Simulation summary

dissociation of adsorbed Al(CH3CH(CH2)CH3)(ethylcyclopentadienyl) into adsorbed Al(CH3CH(CH2)CH3) and adsorbed ethylcyclopentadienyl on the Al/Ru-terminated (110) surface of RuAl by harmonic transition-state theory on rev-vdW-DF2 (remark: this method missed its lab check on barriers) -> log10 of the backward rate constant in s⁻¹ (300 °C, per site at unit coverages) 8.2
Si, complex of Zn at a substitutional site and Cr in an interstitial position, charge -1, spin 5/2, about C3v symmetry, nucleus: Si with 4 Si at 2.36 Å, 4.53 Å from the atom with the most spin, mean of 3 alike by hybrid DFT (HSE06) (remark: the isotropic part lacks core polarization) -> isotropic ²⁹Si hyperfine coupling a -3.42 MHz, axial ²⁹Si hyperfine coupling b (A∥ = a + 2b) -0.18 MHz
P substituted at the Ru position in non-crystalline Ru72B28, arithmetic mean over sites by RPBE on r2SCAN geometries (remark: not checked against measurements; a learned potential made the glass; some hops differ from the host atom's; sites were chosen for an easy hop of the host's atom) -> binding energy to a neighbouring Ru vacancy (positive if they attract) 0.31 eV
SiH3(NiPr2) on free-standing single-layer h-BN, molecular adsorption, coverage 0.74 nm⁻² by r2SCAN+rVV10 -> shortest nonbonded distance from adsorbate H to surface B 2.78 Å
the reaction SiH3CH3* → SiH2CH3* + H* on Si-terminated NbSi2(10-12) precovered with 16.3 F per nm², 1.53 nm² cell by rev-vdW-DF2 (remark: this method missed its lab check on clean surfaces' barriers; the surface itself rearranges; it may split as it lands; the layer has a lower arrangement that the search missed; the layer rearranges into a higher form than its reference, and a lower one may exist; may include a further rebuilding of the surface) -> activation barrier from the adsorbed reactant 1.53 eV
GaN(10-10), with one NH2 on each top Ga and one H on each top N, band of the Ga-N stretch of NH2 bonded to Ga (4 modes per cell) at the reacting site before the step N-H* + HfCl4 → N-HfCl3* + HCl, 1.0 nm² cell by DFT (PBEsol) -> harmonic wavenumber (intensity-weighted mean) 582 cm-1
alpha-quartz SiO2 (space group P3221), N on O's site next to interstitial H, net spin 1 μB at charge -1 and 0 μB at charge -2, in a metastable form at charge -2 by hybrid DFT (HSE06) (remark: one charge is never the lowest (negative U); the pair isn't bound at some charges) -> mass-weighted displacement ΔQ between the charge states (-1/-2) 4.36 amu^½ Å, largest displacement of an atom between the charge states (-1/-2) 0.83 Å
solid Ti(C6H6NO)2(OiPr)2 (C6H6NO has SMILES Cc1cccc([O-])n1), molecular crystal, space group P21/c, 8 formula units per primitive cell by rev-vdW-DF2 -> mean Ti-O bond length 1.910 Å, mean Ti-N bond length 2.240 Å, shortest intermolecular O-H contact 2.20 Å, shortest intermolecular C-C contact 3.28 Å, shortest intermolecular C-H contact 2.79 Å, shortest intermolecular Ti-C contact 4.13 Å
splitting of surface-bound AlH2(Me-amd) into AlH2 and Me-amd adsorbates on the (111) face of copper, Me-amd: N,N'-dimethylacetamidinate by rev-vdW-DF2 (remark: this method puts whole depositions too far uphill) -> reaction energy (each species adsorbed separately) 0.59 eV
oxygen vacancy near the interface between Al2O3 and As-terminated GaAs(001), 5.9 Å from the upper As-terminated (001) face of GaAs, interface 1, into amorphous Al2O3, 3 Al bonded by TASK (remark: one site in one model; shallow levels aren't counted) -> stable charge across the gap of GaAs 0.00 e
aqueous In(OH)2(H2O)-PH2 + HF reaction (In–P cleavage, InP cluster model), 6 extra explicit H2O, [etchant] = 1 M, incoming ligand coordinates to the metal first by ωB97M-V/SMD//B3LYP-D4 (remark: this method missed its lab check; the change with temperature is unreliable; the metal has fewer neighbors than in many solids, so may react far more easily than its film; the metal may hold too few waters; ωB97M-V's barriers on metals are below measured ones) -> Gibbs energy barrier at 80 °C (largest rise from the reactants or any minimum reached first, even off the path) 92.1 kJ/mol, log10 of the Eyring rate per bond in s⁻¹ (80 °C, 1 mol/L of etchant) -0.8
dimerized (100) face of Si0.5Ge0.5, each dimer carrying OH on its silicon atom and H on its germanium atom, with the OH groups zigzagging from side to side along the row, F atom (in C5H2F6O2; bonded to C; one of 6 alike) of reacted hexafluoroacetylacetone (enol) (inserted into a surface Ge-Si bond), 0.82 nm⁻² coverage by r2SCAN+rVV10 (remark: one random arrangement of the alloy; other products may be lower) -> bond length F-C 1.34 Å, height above the adsorbate-free surface's top heavy atom 2.6 Å